Calculated properties

| crystal | symmetry | system | method | distance between F and its nearest Sn neighbour [Å] | k_stretch(F–Sn) for the nearest Sn [eV/Å²] | distance from F to each of its 2nd to 3rd closest Sn neighbors [Å] | radial force constant kr between F and each of the 2nd to 3rd closest neighbouring Sn atoms [eV/Å²] | distance between F and its nearest O neighbour [Å] | k_stretch(F–O) for the nearest O [eV/Å²] |
|---|---|---|---|---|---|---|---|---|---|
| rutile stannic oxide | #136 | F replacing O (FO), defect charge of +1 | PBEsol | 2.19 | 1.8 | 2.21 | 1.9 | 2.59 | 3.3 |